At the r²SCAN+rVV10 level, Ba2AgHfSe5 [Cmc21] shows a density of states at the Fermi level with spin-orbit coupling of 0.36 per eV per atom.
At the r2SCAN meta-GGA level, tetragonal Pt2RhMgB [P4/mmm, #123] shows a density of states at the Fermi level with spin-orbit coupling of 0.06 per eV per atom and a spin-orbit-corrected cohesive energy E_coh of 5.23 eV/atom.
At the r2SCAN meta-GGA level, monoclinic V4Ta2C3As3 [C2/c, #15] shows a density of states at the Fermi level with spin-orbit coupling of 0.46 per eV per atom.
At the r2SCAN meta-GGA level, trigonal InPtRhLa [P-3m1, #164] shows a density of states at the Fermi level with spin-orbit coupling of 0.52 per eV per atom.
At the r2SCAN meta-GGA level, monoclinic Au5Ag5Mg2 [C2/m, #12] shows a density of states at the Fermi level with spin-orbit coupling of 0.25 per eV per atom.
At the r²SCAN+rVV10 level, Tl2InNpS4 [P2/m] shows a density of states at the Fermi level with spin-orbit coupling of 0.23 per eV per atom.
According to r2SCAN meta-GGA, orthorhombic Sn2Nb4C [Pbam, #55] has a density of states at the Fermi level with spin-orbit coupling of 0.49 per eV per atom.
At the r2SCAN meta-GGA level, cubic TlSr [Pm-3m, #221] shows a density of states at the Fermi level with spin-orbit coupling of 0.55 per eV per atom.
At the r2SCAN meta-GGA level, tetragonal AlAu5Sc4 [P4/mmm, #123] shows a density of states at the Fermi level with spin-orbit coupling of 0.55 per eV per atom.
At the r2SCAN meta-GGA level, tetragonal PaRbCsO4 [I4mm, #107] shows a density of states at the Fermi level with spin-orbit coupling of 0.52 per eV per atom.
At the r²SCAN+rVV10 level, monoclinic BiAu3Ba [C2/m, #12] shows a density of states at the Fermi level with spin-orbit coupling of 0.31 per eV per atom.
According to r2SCAN meta-GGA, triclinic Ir2Rh5Ni2 [P-1, #2] has a density of states at the Fermi level with spin-orbit coupling of 1.18 per eV per atom and a spin-orbit-corrected cohesive energy E_coh of 5.35 eV/atom.
According to r2SCAN meta-GGA, trigonal Pt4Pd7Rh [P-3m1, #164] has a density of states at the Fermi level with spin-orbit coupling of 1.61 per eV per atom.
At the r2SCAN meta-GGA level, Sc3Ir7B2 [Cmmm] shows a density of states at the Fermi level with spin-orbit coupling of 0.48 per eV per atom and a spin-orbit-corrected cohesive energy E_coh of 6.50 eV/atom.
According to r2SCAN meta-GGA, Ta2CrRu [P4/mmm] has a density of states at the Fermi level with spin-orbit coupling of 0.27 per eV per atom and a spin-orbit-corrected cohesive energy E_coh of 6.45 eV/atom.
At the r2SCAN meta-GGA level, orthorhombic Ir5MnSc6 [Cmmm, #65] shows a density of states at the Fermi level with spin-orbit coupling of 0.30 per eV per atom and a spin-orbit-corrected cohesive energy E_coh of 5.87 eV/atom.
At the r2SCAN meta-GGA level, orthorhombic OsCu3Cl8 [C222, #21] shows a density of states at the Fermi level with spin-orbit coupling of 0.35 per eV per atom and a spin-orbit-corrected cohesive energy E_coh of 3.12 eV/atom.
At the r2SCAN meta-GGA level, tetragonal ordered Li2ZnSn0.5Ge0.5 [P-4m2, #115] shows a density of states at the Fermi level with spin-orbit coupling of 0.016 per eV per atom.
At the r²SCAN+rVV10 level, monoclinic CrK2Sb2S6 [C2/m, #12] shows a density of states at the Fermi level with spin-orbit coupling of 0.35 per eV per atom.
At the r2SCAN meta-GGA level, Hf2Zr3Rh2 [C2/m] shows a density of states at the Fermi level with spin-orbit coupling of 1.18 per eV per atom and a spin-orbit-corrected cohesive energy E_coh of 6.09 eV/atom.
At the r2SCAN meta-GGA level, tetragonal Zn3AuLa4 [P4/mmm, #123] shows a density of states at the Fermi level with spin-orbit coupling of 0.90 per eV per atom.
According to r2SCAN meta-GGA, monoclinic NpURb2N4 [P2/m, #10] has a density of states at the Fermi level with spin-orbit coupling of 0.30 per eV per atom.
At the r2SCAN meta-GGA level, rhombohedral Os3PaTl2O12 [R-3m, #166] shows a density of states at the Fermi level with spin-orbit coupling of 0.41 per eV per atom.
At the r2SCAN meta-GGA level, orthorhombic AmBS3 [Pna21, #33] shows a density of states at the Fermi level with spin-orbit coupling of 0.41 per eV per atom.
According to r²SCAN+rVV10, monoclinic BiSrSb [P21/m, #11] has a density of states at the Fermi level with spin-orbit coupling of 0.20 per eV per atom.
At the r²SCAN+rVV10 level, hexagonal Bi2ZnLa6 [P-62m, #189] shows a density of states at the Fermi level with spin-orbit coupling of 0.56 per eV per atom.
At the r2SCAN meta-GGA level, Mn2SnS4 [P2/m] shows a density of states at the Fermi level with spin-orbit coupling of 0.20 per eV per atom.
According to r2SCAN meta-GGA, tetragonal Ga2Ir4CrSc [P4/mmm, #123] has a density of states at the Fermi level with spin-orbit coupling of 0.35 per eV per atom.
At the r²SCAN+rVV10 level, orthorhombic U2TlSe6 [Immm, #71] shows a density of states at the Fermi level with spin-orbit coupling of 0.21 per eV per atom.
According to r2SCAN meta-GGA, cubic Ni2Np [Fd-3m, #227] has a density of states at the Fermi level with spin-orbit coupling of 0.50 per eV per atom.
At the r2SCAN meta-GGA level, orthorhombic Ga4AuPtY2 [Amm2, #38] shows a density of states at the Fermi level with spin-orbit coupling of 0.23 per eV per atom.
At the r2SCAN meta-GGA level, orthorhombic Ir2Re [Cmcm, #63] shows a density of states at the Fermi level with spin-orbit coupling of 0.52 per eV per atom.